Simulation summary

- BaAgAuS2 [C2/m], neutral Ba interstitial, 30-atom cell, from the pure elements: r2SCAN defect formation energy 0.38 eV
- Al1 Au2 Ga1 Zr2 [P4̄m2]: r2SCAN G_Hill 57.25 GPa, VRH Young's modulus 149.5 GPa, excess enthalpy over a mechanical mixture of F4̄3m ZrAuGa and F4̄3m ZrAuAl -0.403 meV atom⁻¹, Hill-averaged Poisson ratio 0.305, polycrystalline longitudinal sound velocity 4.757 km/s, polycrystalline transverse sound velocity 2.518 km/s